Q: What does LAK on r²SCAN geometries give for an In atom (bonded to 6 O at 2.07 to 2.31 Å) in melt-quenched amorphous InGaZnO₄ (quench rate 270 K/ps) (defect-free, quenched sample 5) (remark: such values missed their lab check, which had only other elements; a learned potential made the glass; the sign means little, as η is near 1)?
A: The quadrupole coupling C_Q of ¹¹⁵In is -161 MHz.

Q: What does LAK on r²SCAN geometries give for an In atom (bonded to 5 O; 3.98 Å from the defect) at an O vacancy (charge +2; the missing O was bonded to 2 In and 2 Zn; nearest metals Zn at 2.5 Å, Zn at 2.5 Å, In at 2.5 Å, In at 3.0 Å and Zn at 3.1 Å) in amorphous phase of In-Ga-Zn-O with 2:1:3 cation stoichiometry (remark: such values missed their lab check, which had only other elements; a learned potential made the glass)?
A: The quadrupole coupling C_Q of ¹¹⁵In is 256 MHz.

Task: estimate the LAK on r²SCAN geometries result for an In atom (bonded to 6 O; 2.50 Å from the defect) at interstitial H (charge +1; as a hydroxyl; nearest metals Zn at 2.3 Å, Zn at 2.5 Å, In at 2.5 Å, In at 2.7 Å and In at 2.9 Å) in amorphous phase of In-Ga-Zn-O with 5:1:6 cation stoichiometry (remark: such values missed their lab check, which had only other elements; a learned potential made the glass).
Answer: quadrupole coupling C_Q of ¹¹⁵In -109 MHz

Q: What does LAK on r²SCAN geometries give for an In atom (bonded to 5 O at 2.04 to 2.30 Å) in amorphous phase of In-Ga-Zn-O with 2:1:2 cation stoichiometry (defect-free, quenched sample 2) (remark: such values missed their lab check, which had only other elements; a learned potential made the glass)?
A: The quadrupole coupling C_Q of ¹¹⁵In is -241 MHz.

Q: What does r²SCAN give for an In atom (bonded to 6 O at 2.11 to 2.40 Å) (the lower in coupling of 2 such) in amorphous phase of In-Ga-Zn-O with 5:1:3 cation stoichiometry (defect-free, quenched sample 1) (remark: such values missed their lab check, which had only other elements; a learned potential made the glass; the sign means little, as η is near 1)?
A: The quadrupole coupling C_Q of ¹¹⁵In is 46 MHz and the field-gradient asymmetry η is 0.98.

Task: estimate the r²SCAN result for an In atom (bonded to 5 O at 2.02 to 2.47 Å) in amorphous In₂O₃ (defect-free, quenched sample 2) (remark: such values missed their lab check, which had only other elements; a learned potential made the glass).
Answer: quadrupole coupling C_Q of ¹¹⁵In -388 MHz and field-gradient asymmetry η 0.69

Q: What does HSE06 on r²SCAN geometries give for an In atom (bonded to 6 O at 2.08 to 2.36 Å) in amorphous phase of In-Ga-Zn-O with 3:1:2 cation stoichiometry (defect-free, quenched sample 6) (remark: such values missed their lab check, which had only other elements; a learned potential made the glass)?
A: The quadrupole coupling C_Q of ¹¹⁵In is 214 MHz.

Task: estimate the r²SCAN result for an In atom (bonded to 5 O; 3.99 Å from the defect) at interstitial H (charge +1; as a hydroxyl; nearest metals Ga at 2.5 Å, Zn at 2.6 Å, In at 2.7 Å, In at 2.9 Å and In at 3.1 Å) in amorphous phase of In-Ga-Zn-O with 3:1:1 cation stoichiometry (remark: such values missed their lab check, which had only other elements; a learned potential made the glass).
Answer: quadrupole coupling C_Q of ¹¹⁵In 316 MHz and field-gradient asymmetry η 0.61

Q: What does r²SCAN give for an In atom (bonded to 6 O; to 5 O without the defect; 3.38 Å from the defect) at an O vacancy (charge +2; the missing O was bonded to 4 In; nearest metals In at 1.8 Å, In at 2.3 Å, In at 2.7 Å, In at 2.7 Å and In at 3.4 Å) in amorphous indium-zinc oxide (1:1 In:Zn) (remark: such values missed their lab check, which had only other elements; a learned potential made the glass; the structure isn't a minimum in HSE06; includes a lasting rearrangement of the glass)?
A: The quadrupole coupling C_Q of ¹¹⁵In is -262 MHz and the field-gradient asymmetry η is 0.30.

Task: estimate the r²SCAN result for an In atom (bonded to 5 O; 2.49 Å from the defect) at an O vacancy (charge 0; the missing O was bonded to 2 In and 2 Ga; nearest metals Ga at 1.5 Å, Ga at 1.9 Å, In at 2.4 Å, In at 2.5 Å and Zn at 3.5 Å) in amorphous phase of In-Ga-Zn-O with 4:2:3 cation stoichiometry (remark: such values missed their lab check, which had only other elements; a learned potential made the glass; it may ionize in a larger cell; the sign means little, as η is near 1).
Answer: quadrupole coupling C_Q of ¹¹⁵In -99 MHz and field-gradient asymmetry η 0.99

Q: What does r²SCAN give for an In atom (bonded to 5 O at 2.07 to 2.36 Å) in amorphous phase of In-Ga-Zn-O with 2:2:1 cation stoichiometry (defect-free, quenched sample 2) (remark: such values missed their lab check, which had only other elements; a learned potential made the glass)?
A: The quadrupole coupling C_Q of ¹¹⁵In is 327 MHz and the field-gradient asymmetry η is 0.38.

Q: What does r²SCAN with semicore states give for an In atom (bonded to 6 O at 2.11 to 2.30 Å) in amorphous In-Ga-Zn oxide (In:Ga:Zn = 4:1:1) (defect-free, quenched sample 2) (remark: such values missed their lab check, which had only other elements; a learned potential made the glass)?
A: The quadrupole coupling C_Q of ¹¹⁵In is -149 MHz.

Task: estimate the r²SCAN result for an In atom (with a share of the trapped electrons; neighbours O at 2.11, 2.20, 2.24 and 2.31 Å; nearest metal In at 2.71 Å; 4.65 Å from the defect) at an O vacancy holding one H (charge -1; as H on metal; the missing O was bonded to 2 In and 2 Ga; nearest metals Ga at 2.0 Å, In at 2.2 Å, In at 2.4 Å, Ga at 2.5 Å and Ga at 3.3 Å) in amorphous indium-gallium oxide (3:1 In:Ga) (remark: such values missed their lab check, which had only other elements; a learned potential made the glass; it may ionize in a larger cell; metals trap two of the electrons, and in HSE06 such forms are almost never as stable as charge +1; includes a lasting rearrangement of the glass).
Answer: quadrupole coupling C_Q of ¹¹⁵In -311 MHz and field-gradient asymmetry η 0.25

Q: What does r²SCAN give for an In atom (bonded to 5 O and 1 H; to 6 O without the defect; 2.19 Å from the defect) at an O vacancy holding one H (charge +1; as H on metal; the missing O was bonded to 2 In and 2 Zn; nearest metals Zn at 2.0 Å, In at 2.2 Å, In at 2.2 Å, Zn at 2.5 Å and Zn at 3.5 Å) in amorphous phase of In-Ga-Zn-O with 2:1:1 cation stoichiometry (remark: such values missed their lab check, which had only other elements; a learned potential made the glass)?
A: The quadrupole coupling C_Q of ¹¹⁵In is -261 MHz and the field-gradient asymmetry η is 0.63.

Q: What does LAK on r²SCAN geometries give for an In atom (bonded to 6 O; 3.31 Å from the defect) at an O vacancy holding one H (charge -1; as H on metal; the missing O was bonded to 3 In; nearest metals In at 2.1 Å, In at 2.2 Å, In at 2.4 Å, Ga at 2.9 Å and In at 3.5 Å) in amorphous phase of In-Ga-Zn-O with 10:1:1 cation stoichiometry (remark: such values missed their lab check, which had only other elements; a learned potential made the glass; it may ionize in a larger cell; metals trap two of the electrons, and in HSE06 such forms are almost never as stable as charge +1; includes a lasting rearrangement of the glass)?
A: The quadrupole coupling C_Q of ¹¹⁵In is -75 MHz.

Q: What does r²SCAN give for an In atom (bonded to 6 O; 3.72 Å from the defect) at interstitial H (charge -1; as H on metal; nearest metals Zn at 1.7 Å, Ga at 1.9 Å, Ga at 2.5 Å, Ga at 2.8 Å and Zn at 3.1 Å) in amorphous phase of In-Ga-Zn-O with 1:2:1 cation stoichiometry (remark: such values missed their lab check, which had only other elements; a learned potential made the glass; usually not the lowest form at this charge; includes a lasting rearrangement of the glass)?
A: The quadrupole coupling C_Q of ¹¹⁵In is 295 MHz and the field-gradient asymmetry η is 0.66.

Q: What does LAK on r²SCAN geometries give for an In atom (bonded to 5 O; 3.28 Å from the defect) at an O vacancy holding one H (charge +1; as H on metal; the missing O was bonded to 3 In and 1 Zn; nearest metals Zn at 2.0 Å, In at 2.1 Å, In at 2.2 Å, In at 2.7 Å and Zn at 2.8 Å) in amorphous In-Zn oxide (In:Zn = 1:3) (remark: such values missed their lab check, which had only other elements; a learned potential made the glass)?
A: The quadrupole coupling C_Q of ¹¹⁵In is 203 MHz.

Task: estimate the HSE06 on r²SCAN geometries result for an In atom (bonded to 5 O and 1 H; to 5 O without the defect; 1.98 Å from the defect) at an O vacancy holding one H (charge -1; as H on metal; the missing O was bonded to 2 In, 1 Ga and 1 Zn; nearest metals In at 2.0 Å, In at 2.2 Å, Ga at 2.2 Å, Zn at 2.3 Å and Ga at 3.5 Å) in amorphous phase of In-Ga-Zn-O with 1:3:2 cation stoichiometry (remark: such values missed their lab check, which had only other elements; a learned potential made the glass; metals trap two of the electrons, and in HSE06 such forms are almost never as stable as charge +1).
Answer: quadrupole coupling C_Q of ¹¹⁵In 121 MHz

Q: What does LAK on r²SCAN geometries give for an In atom (bonded to 5 O; 3.86 Å from the defect) at an O vacancy holding two H (charge +2; as one H on metal and a hydroxyl; the missing O was bonded to 1 In and 2 Ga; nearest metals Ga at 2.0 Å, In at 2.0 Å, Ga at 2.5 Å, Zn at 3.5 Å and Ga at 3.5 Å) in amorphous phase of In-Ga-Zn-O with 2:3:1 cation stoichiometry (remark: such values missed their lab check, which had only other elements; a learned potential made the glass)?
A: The quadrupole coupling C_Q of ¹¹⁵In is 207 MHz.